First-principles data

When Ba3SrCu2As2O2 in Pm is calculated with r2SCAN+rVV10, the theoretical band gap is 0.70 eV. When V_Cr^0 in Nb-Cr compound NbCr in No. 221 (calculated in a cell of 32 atoms) is calculated with HSE06, the density of states within about 0.4 eV of the Fermi level is 0.867 states/eV per atom. When TiHf2NbC4 (titanium hafnium niobium carbide) in No. 160 is calculated with r2SCAN+SOC, the density of states within about 0.4 eV of the Fermi level is 0.215 states/eV per atom. When a (010)-oriented surface of Hg2Zn3Se3Te2 in No. 8 (4.2 Å thick) is calculated with HSE06, the theoretical band gap is 2.57 eV. When TaW2SnS8 (tantalum tungsten tin sulfide) in No. 8 is calculated with r2SCAN+D3(BJ), the volume is 19.5 Å³/atom. When vanadium replacing tantalum in L21 TaCo2Al (1 out of 8) is calculated with r2SCAN, the lattice constant a is 5.898 Å, the mean distance from the doped site to its 8 nearest neighbours is 2.513 Å and the change in volume per atom is -1.179 %. We ran r2SCAN on Au_Bi^0 in Au-Bi compound Au7Bi in No. 225 (32-site supercell, μ_Au at the Au-rich limit) and found that its defect formation energy is -0.13 eV. We ran r2SCAN on Ta_Sn in Ag2ZnSnS4 (silver zinc tin sulfide) in No. 121 (1 out of 4) (remark: doubtful: the moment doesn't fit the electron count, so bands are partly filled on this k-mesh) and found that its net spin moment of the cell is 0.779 μB and its largest spin moment on one atom is 0.497 μB. When Al_Rh^0 in La-Rh-Pd-Al compound LaRhPd2Al4 in No. 166 (calculated in a cell of 32 atoms) is calculated with r2SCAN, the mean outward shift of the defect site's first shell of neighbours is 0.084 Å and the largest shift of a host atom is 0.100 Å. We ran PBEsol on Cu_Al (site 2 of 2) in Al4Zr2C5 (aluminum zirconium carbide) in No. 12 (1 out of 12) (remark: doubtful: it relaxed to a cell whose proportions differ from the given one's by over 8%) and found that its density of states within about 0.4 eV of the Fermi level is 0.260 states/eV per atom. When FePd3 in C2/m is calculated with PBEsol+DMFT, the largest lasting moment of a d shell in the paramagnet is 3.011 μB and the largest instantaneous moment of a d shell is 3.115 μB. When Li3TaO4 in I-43m is calculated with AM05, the hole mass (harmonic mean over directions) is 2.705 m_e. When the (101) surface of Nb4GaSb2 in I4/mcm (8.9 Å film) is calculated with HISS, the theoretical band gap is 0.00 eV. We ran PBEsol on Fe_Co in Co-Pt-Pd-Cu compound CoPtPdCu in No. 99 (1 out of 8) and found that its substitution energy is -0.39 eV. We ran r2SCAN on the (11-20) surface of La4InGa3 in R-3m (5.3 Å film) (remark: doubtful: the cells may differ in a second way, such as a distortion that only some of them made, so their differences needn't come from the stated change) and found that its distance between the film's outermost nuclei is 3.246 Å. When a (010)-oriented surface of Y6SbTe3S2 in No. 12 (18.5 Å thick) is calculated with PBEsol, the density of states within about 0.2 eV of the Fermi level is 0.521 states/eV per atom. When a neutral K vacancy (site 1 of 3) in K3BiO4 in P-1 (32-atom cell) is calculated with r2SCAN, the net spin moment of the cell is 1 μB and the largest spin moment on one atom is 0.574 μB. When a (0001)-oriented surface of Ni-Au-In compound Ni3Au2In2 in No. 166 (13.3 Å thick) is calculated with r2SCAN+rVV10, the theoretical band gap is 0.00 eV. We ran HSE06 on Ga_In (site 1 of 3) in Co-In compound CoIn6 in No. 123 (1 out of 24) (remark: doubtful: it includes the strain energy of another functional's geometry) and found that its substitution energy is 0.04 eV. When a neutral Se vacancy (site 4 of 5) in Cd2Zn3Se5 in R3m (40-atom cell) is calculated with HSE12, the theoretical widest gap near the Fermi level is 2.022 eV and the theoretical gap between filled and empty levels is 2.022 eV. We ran HSE06 on the (100) surface of AgBGeO4 in I-4 (4.9 Å film) and found that its electron affinity is 2.61 eV. When a (010)-oriented surface of Na2PtS2 (sodium platinum sulfide) in No. 71 (9.9 Å thick) is calculated with HISS+SOC, the ionization energy is 5.70 eV. When a (100) surface slab of Ag-Al compound Ag5Al3 (~9 Å slab cut parallel to the {103} planes of the tetragonal parent structure) is calculated with LDA, the work function is 4.44 eV. When Ga_Ta (site 1 of 3) in 4Ha-TaSe2 (doped with 6.25% gallium) is calculated with r2SCAN+D3(BJ) (remark: doubtful), the lattice constant c is 25.71 Å. When Zn_Si (site 4 of 4) in NbW3Si8 (niobium tungsten silicide) in No. 123 (1 out of 32) is calculated with HSE06 (remark: doubtful: it includes the strain energy of another functional's geometry), the substitution energy is 1.38 eV. We ran HSE06 on a (010)-oriented surface of LaInO3 (lanthanum indium oxide) in No. 11 (8.2 Å thick) and found that its theoretical band gap is 3.98 eV. We ran r2SCAN+rVV10 on a neutral Sr vacancy in SrRuP in P4/nmm (24-atom cell, from the pure elements) and found that its defect formation energy is 2.55 eV. We ran LDA on the Zr-Zn-In compound Zr4ZnIn in No. 12 and found that its theoretical band gap is 0.00 eV. Experimentally, GeO2 (amorphous) has an optical gap of 5.63 eV. We ran PBEsol on α-cristobalite GeO2 in P41212 and found that its theoretical widest gap near the Fermi level is 3.198 eV and its theoretical gap between filled and empty levels is 3.198 eV. When Br_S (5-fold site) in BaLaAgS3 (barium lanthanum silver sulfide) in No. 63 (1 out of 18) is calculated with TM (remark: doubtful: it includes the strain energy of another functional's geometry), the substitution energy is 0.61 eV. We ran LDA+U on Cr_In in InN (indium nitride) in No. 216 (1 out of 16) (remark: doubtful: the moment doesn't fit the electron count, so bands are partly filled on this k-mesh) and found that its net spin moment of the cell is 2.037 μB and its largest spin moment on one atom is 1.886 μB. When V_O^0 (site 5 of 6) in Mg2CuTeO6 in No. 1 (calculated in a cell of 30 atoms) is calculated with DSH, the theoretical gap between filled and empty levels is 3.517 eV, the net spin moment of the cell is 3 μB and the largest spin moment on one atom is 0.892 μB.